Q: What does r²SCAN give for GdLa6Se8 (Fm-3m, no. 225) (-3.6% (001) biaxial strain, out-of-plane dimension fixed)?
A: The net moment is 0.5 μB per atom.

Task: estimate the vdW-DF2 result for YGaI (P-3m1).
Answer: energy of formation -1.1 eV per atom

Q: What does DFT-LDA give for PbS3V (Cmc21, no. 36) (AFM, alternating (001) planes)?
A: The net moment is 0.0 μB per atom.

Task: estimate the r2SCAN+SOC result for Al4CuMn3 (Pmmm, no. 47).
Answer: density of states within about 0.2 eV of the Fermi level 0.571 states/eV per atom, largest spin moment on one atom 2.924 μB and largest orbital moment on one atom, in size 0.018 μB